Crystal & Symmetry & Functional & Result \\
\hline
CsYCdF6 & Imma & r²SCAN & energy above hull 92 meV/atom; cohesive energy 4.66 eV/atom; density 3.90 g/cm³ \\
C16H20N2O8 & P-1 & r2SCAN+rVV10 & energy above hull 235 meV/atom; cohesive energy 4.77 eV/atom; density 1.58 g/cm³ \\
Ag3RuCl2F6 & C2/m & r2SCAN shifted to the HSE06 gap & refractive index at long wavelengths 2.41; electronic permittivity 5.82; refractive index at 589 nm 1.67; birefringence at long wavelengths 0.622; birefringence at 589 nm 0.729; onset of direct absorption at 1 per μm 1.13 eV \\
tetragonal Sc₅MgAl₄ & P4/mmm, #123 & r²SCAN & elastic constant (C11) 94.3 GPa; elastic constant (C12) 64.4 GPa; elastic constant (C13) 64.5 GPa; elastic constant (C33) 91.0 GPa; elastic constant (C44) 90.7 GPa; elastic constant (C66) 84.6 GPa \\